RbTi2HTe2 [#123]; r2SCAN+rVV10; D_calc 5.20 g cm⁻³; cohesive energy of the solid 3.90 eV/atom; density of states at the Fermi level 0.472 per eV per atom
TaNi3 [#123]; r2SCAN; D_calc 12.32 g cm⁻³; ΔE vs. competing phases 21 meV per atom; cohesive energy of the solid 5.80 eV/atom; density of states at the Fermi level 0.21 per eV per atom
Tl2CuBeF6 [P21/m]; r2SCAN; D_calc 5.91 g cm⁻³; cohesive energy of the solid 4.07 eV/atom
AgNiF4 [#14]; r2SCAN; D_calc 5.64 g cm⁻³; ΔE vs. competing phases 0 meV per atom; cohesive energy of the solid 3.63 eV/atom; density of states at the Fermi level 0.19 per eV per atom
TiSi2-type RuAl2; r2SCAN; D_calc 6.24 g cm⁻³; ΔE vs. competing phases -82 meV per atom; cohesive energy of the solid 5.26 eV/atom; vs experiment: density 6.206 g/cm³ (X-ray)
SrCd2As2 [#164]; r2SCAN; D_calc 5.93 g cm⁻³; ΔE vs. competing phases -92 meV per atom; cohesive energy of the solid 2.72 eV/atom
NiMnCl4 [P2/m]; PBE; D_calc 2.81 g cm⁻³; cohesive energy of the solid 3.28 eV/atom
(PI3)(P3I5)(NH3)2 [P1]; r2SCAN+D4; D_calc 3.54 g cm⁻³; ΔE vs. competing phases 125 meV per atom
KYb(CO3)2 [#148]; r2SCAN; D_calc 4.02 g cm⁻³; ΔE vs. competing phases 8 meV per atom; cohesive energy of the solid 5.70 eV/atom
WRuB [#62], spin-paired calculation; r2SCAN; D_calc 13.99 g cm⁻³; cohesive energy of the solid 7.04 eV/atom; density of states at the Fermi level 0.34 per eV per atom
Ni3CuN [#221]; r2SCAN; D_calc 8.30 g cm⁻³; ΔE vs. competing phases -16 meV per atom; cohesive energy of the solid 4.55 eV/atom; density of states at the Fermi level 0.65 per eV per atom
PbLu2Se4 [#12]; r2SCAN+rVV10; D_calc 7.26 g cm⁻³; ΔE vs. competing phases 21 meV per atom; cohesive energy of the solid 4.95 eV/atom; vs experiment: PbLu2Se4 (orthorhombic, Pnma): density 7.8206 g/cm³ (calculated from X-ray cell)
Li3SbS4 (lithium thioantimonate) [#152]; r2SCAN; D_calc 2.59 g cm⁻³; ΔE vs. competing phases 55 meV per atom; cohesive energy of the solid 3.33 eV/atom
Cs2RhAsH6 [#164]; r2SCAN; D_calc 3.91 g cm⁻³; cohesive energy of the solid 2.45 eV/atom
Dy2Ir5B2 [#166]; PBE; D_calc 15.93 g cm⁻³; ΔE vs. competing phases -21 meV per atom; density of states at the Fermi level 0.38 per eV per atom
K2MoCl6 [I4/mmm]; r2SCAN+U+rVV10; D_calc 2.75 g cm⁻³; ΔE vs. competing phases -39 meV per atom